According to r2SCAN, a single La interstitial in borosilicate glass containing four B per 15 Si atoms (q = 0, ensemble mean over amorphous models, lowest-energy site in each) (remark: the glass is a bond-switching model) has a net atomic charge of La from Bader analysis of 1.99 e and a net spin moment of 1 Bohr magnetons.

At the r2SCAN level, an La atom inserted into amorphous Nb<sub>2</sub>O<sub>5</sub> (q = +3, ensemble mean over amorphous models, lowest-energy site in each) (remark: a learned potential made the glass) shows a net atomic charge of La from Bader analysis of 2.27 e and a net spin moment of 0.0 Bohr magnetons.